Crystal	Space group	System	Theory	Remark	Result
AlZnCuPd	-	(110)-oriented film, ~11 Å thick, outermost Al replaced by Ga	BEEF-vdW	-	work function 4.9 eV
In₃Pt₂Ca₃	P-62m	(10-10) slab, thickness t = 19.1 Å	HSE06	-	work function 2.9 eV
Ag₂BaGeSe₄	I222	Ga_Ge center, 1 out of 4	r2SCAN+SOC	doubtful: it includes the strain energy of another functional's geometry	substitution energy -0.7 eV
indium metal (In)	I4/mmm	-	HSE06	-	density of states within about 0.4 eV of the Fermi level 0.417 states/eV per atom
AlYLaMg	F-43m	-	HSE06	-	computed band gap 0.0 eV
HgZn4S4Se	Imm2	(100) surface, 5.8 Å film	HSE06	-	ionization potential 6.2 eV
Pd₄La₃	R-3	Ba_La center, 1 out of 12	PET-OMAD-S (machine-learned potential)	-	substitution energy 1.2 eV
1T-niobium(IV) sulfide	P-3m1	Ru_Nb center, 1 out of 9	r2SCAN	doubtful: it includes the strain energy of another functional's geometry	substitution energy 1.7 eV